Computed values

r2SCAN meta-GGA run on SrPbTi2O6 (P4/mmm), -3% biaxial strain in the (001) plane finished: strain perpendicular to the (001) plane = 2.344 %
DFT (PBE) run on GdVO4 (I41/amd), +2% biaxial strain in the (001) plane finished: strain perpendicular to the (001) plane = -1.005 %
DFT (PBEsol) run on Hf3Zr4C2N5 (I4mm), +0.8% biaxial strain in the (001) plane finished: strain perpendicular to the (001) plane = -0.327 %
DFT (PBE) run on SiO2 (C2/c), -2.25% biaxial strain in the (001) plane finished: strain perpendicular to the (001) plane = -0.045 %
DFT (PBEsol) run on perovskite SrTaNO2 (I4/mcm), -2.4% biaxial strain in the (001) plane finished: strain perpendicular to the (001) plane = 1.207 %
DFT (PBE) run on kesterite Cu2ZnSnSe4, -1% biaxial strain in the (001) plane finished: strain perpendicular to the (001) plane = 1.219 %
r2SCAN meta-GGA run on pre-perovskite PbTiO3, +3.6% biaxial strain in the (001) plane finished: strain perpendicular to the (001) plane = -1.721 %
DFT (PBEsol) run on Cd2PtZn (P4/mmm), -3.6% biaxial strain in the (001) plane finished: strain perpendicular to the (001) plane = 4.733 %
DFT (PBE) run on TiWCo6 (P4/mmm), +0.75% biaxial strain in the (001) plane finished: strain perpendicular to the (001) plane = -0.706 %
r2SCAN meta-GGA run on YPaO4 (I41/amd), +3% biaxial strain in the (001) plane finished: strain perpendicular to the (001) plane = -1.442 %
DFT (PBE) run on Rb2PdCl4 (P4/mmm), +2.4% biaxial strain in the (001) plane finished: strain perpendicular to the (001) plane = -1.560 %
DFT (PBEsol) run on NbZr3O8 (P-4m2), -3% biaxial strain in the (001) plane finished: strain perpendicular to the (001) plane = 1.700 %
DFT (PBEsol) run on CoNi2Sn6 (I4/mmm), -2.4% biaxial strain in the (001) plane finished: strain perpendicular to the (001) plane = 2.098 %
DFT (PBEsol) run on Mn3Co6Ga2Si (I4/mmm), -1% biaxial strain in the (001) plane finished: strain perpendicular to the (001) plane = 1.311 %
DFT (PBE) run on SrPtZn (Ima2), -1.6% biaxial strain in the (001) plane finished: strain perpendicular to the (001) plane = 1.460 %
DFT (PBEsol) run on La2RuAlO6 (I4/m), +1.5% biaxial strain in the (001) plane finished: strain perpendicular to the (001) plane = -1.114 %